{"compound": "TiNbO4(100) surface", "space_group": "#51", "system": "film 5.8 angstroms in thickness", "method": "HSE06 hybrid DFT", "computed energy band gap [eV]": 0.71}
{"compound": "Fe8Sn", "space_group": "#139", "method": "GGA-PBEsol", "computed energy band gap [eV]": 0.00}
{"compound": "CsTaP2O8", "space_group": "#12", "system": "silicon at the phosphorus position, 1/6 substitution", "method": "GGA-PBEsol", "computed width of the largest electronic gap close to EF [eV]": 3.509, "computed HOMO-LUMO gap [eV]": 0.095}
{"compound": "USb", "space_group": "Fm-3m", "method": "r2SCAN meta-GGA", "enthalpy of formation [eV atom⁻¹]": -0.69, "expt.": "formation enthalpy -138.5 kJ/mol (298.15 K, direct reaction calorimetry)"}
{"compound": "SrZn2Ge2(100) surface", "space_group": "#129", "system": "film 6.5 angstroms in thickness", "method": "DFT-LDA", "remark": "doubtful", "N(E) within ~0.2 eV of EF [states/eV per atom]": 0.454}
{"compound": "Sr2Bi2O7", "space_group": "Imma", "method": "HSE06 hybrid DFT", "computed width of the largest electronic gap close to EF [eV]": 1.799, "computed HOMO-LUMO gap [eV]": 1.799}
{"compound": "Rb4CaBr6", "space_group": "#167", "system": "neutral calcium vacancy, vs. pure elements, 44 atoms/cell", "method": "r2SCAN meta-GGA", "defect formation enthalpy ΔHf [eV]": 9.24}
{"compound": "Sc6BiO12", "space_group": "#148", "method": "MACE-MPA-0 (machine-learned potential)", "bulk modulus B0 [GPa]": 142}
{"compound": "Rh5Zn", "space_group": "#123", "method": "optB86b-vdW", "remark": "doubtful: it includes the strain energy of another functional's geometry", "enthalpy of formation [eV atom⁻¹]": -0.08}
{"compound": "Pb2Sn2TeSe3", "space_group": "Cm", "method": "PBE0", "computed energy band gap [eV]": 1.65}
{"compound": "Y4Au3Zn", "space_group": "#123", "system": "neutral gold on the zinc site, vs. pure elements, 32 atoms/cell", "method": "r2SCAN meta-GGA", "defect formation enthalpy ΔHf [eV]": -0.94}
{"compound": "Mn6IrCo", "space_group": "#187", "system": "neutral cobalt on the manganese site (site 2 of 2), vs. pure elements, 24 atoms/cell", "method": "optB88-vdW", "remark": "doubtful: it includes the strain energy of another functional's geometry", "defect formation enthalpy ΔHf [eV]": 0.00}
{"compound": "Ir12Co2Ru", "space_group": "I4/m", "method": "PBEsol+DMFT", "largest paramagnetic-state d-shell local moment at long times [Bohr magnetons]": 0.539, "max. d-shell μ_inst [Bohr magnetons]": 1.581, "mass enhancement m*/m": 1.254}
{"compound": "YNbN2O(010) surface", "space_group": "#26", "system": "film 18.5 angstroms in thickness", "method": "r2SCAN+D3(BJ)", "electron affinity (EA) [eV]": 2.96}
{"compound": "ZrTi4Ir", "space_group": "C2/m", "system": "(100) surface, 12.1 Å film", "method": "rev-vdW-DF2", "N(E) within ~0.2 eV of EF [states/eV per atom]": 1.269}
{"compound": "ordered NiSe0.5S1.5", "space_group": "#164", "system": "nanosheet, layer count 1", "method": "r2SCAN+D3(BJ)", "computed energy band gap [eV]": 0.41}